r2SCAN+rVV10 predicts that the band of the O-H stretch of OH bonded to Hf and Si (one mode per cell) at the reacting site after the step La-O-H* + HfCl4 → La-O-HfCl3* + HCl (earlier: LaCp3 binds at O-H and loses Cp as CpH, then H2O replaces the grafted group's Cp with OH, releasing CpH (twice)) on α-cristobalite SiO2(101) with a single-silanol density of 4.9 nm⁻² (1.6 nm² cell) (remark: the product may have lower forms) has an average interatomic distance in the bonds that stretch of 0.972 Å and a Cartesian harmonic force constant k coupling the two atoms along their bond of 45.4 eV/Å².